Simulation summary

* LiThGeF7 (P1): r2SCAN meta-GGA magnetic moment 0.00 μ_B/atom
* NaCd2AlS4 (I-4): HSEsol magnetic moment 0.00 μ_B/atom